Calculated properties

- SiClI* -> SiCl* + I* on IrSi(011) with Si termination, in the b < a < c setting: RPBE//rev-vdW-DF2 (remark: no saddle, as the path falls straight to the products) Ea along the proposed path (from the adsorbed reactant) 0.30 eV